Computed values

Q: What does OFR2 give for MgY2SnO6 in R-3?
A: The effective mass of electrons is 0.44 m0.

Task: estimate the r²SCAN result for TiSi3C4 in Pmm2.
Answer: effective mass of electrons 0.47 m0

Q: What does WC give for Ag2PbSe2O8 in R-3m?
A: The effective mass of electrons is 0.48 m0.

Q: What does HSE give for HfTi2PtS8 in C2/m (remark: doubtful)?
A: The effective mass of electrons is 0.44 m0.

Q: What does OFR2 give for Y4GaAs5 in Imm2?
A: The effective mass of electrons is 0.63 m0.

Task: estimate the r²SCAN result for CsLi2ScBr6 in R-3 (remark: doubtful).
Answer: effective mass of electrons 3.51 m0

Task: estimate the HISS result for ordered In0.8Al0.2N in Imm2.
Answer: effective mass of electrons 0.16 m0

Q: What does HSE12 give for ordered Sn0.1Si0.9 in Imm2 (remark: doubtful)?
A: The effective mass of electrons is 0.27 m0.

Task: estimate the rSCAN result for ScInN2 in R3m.
Answer: effective mass of electrons 0.22 m0

Q: What does TASK give for Zn2HgSbI3 in Pm?
A: The effective mass of electrons is 0.19 m0.

Q: What does PBEsol+D3(BJ) give for NaCaCdSb in F-43m (remark: doubtful: the gap is so narrow that the bands may be inverted)?
A: The effective mass of electrons is 0.17 m0.

Task: estimate the SCAN+rVV10 result for PbZn3Se2Te2 in R3m.
Answer: effective mass of electrons 0.51 m0

Task: estimate the r2SCAN+D3(BJ)-ATM result for Na2Al2SSe3 in C2.
Answer: effective mass of electrons 0.26 m0

Q: What does LDA give for In3Ga2Al2As7 in I-4m2 (remark: doubtful: the gap is so narrow that the bands may be inverted)?
A: The effective mass of electrons is 0.03 m0.

Q: What does N12 give for Pb3ZnS2Te2 in R3m?
A: The effective mass of electrons is 0.64 m0.

Task: estimate the LDA result for Tl4InBr3I2 in C2/m.
Answer: effective mass of electrons 0.23 m0

Task: estimate the r²SCAN result for Cu8SeO3 in F-43m.
Answer: effective mass of electrons 0.67 m0

Q: What does N12 give for CaAc2O4 in I4/mmm?
A: The effective mass of electrons is 0.54 m0.

Task: estimate the LDA result for K2CdGeSe4 in I-4.
Answer: effective mass of electrons 0.24 m0

Task: estimate the PBEsol+U result for Ba2TiMnO6 in Fm-3m (remark: not the ground state; doubtful).
Answer: effective mass of electrons 0.36 m0

Q: What does HISS give for Ag2InGaTe4 in I-42m?
A: The effective mass of electrons is 0.10 m0.

Task: estimate the EV93 result for CdLu2SiO6 in R-3.
Answer: effective mass of electrons 0.41 m0

Q: What does LDA give for Si3GeN4 in Pm?
A: The effective mass of electrons is 0.43 m0.

Q: What does r²SCAN give for Ba3SrO3 in R3m?
A: The effective mass of electrons is 0.36 m0.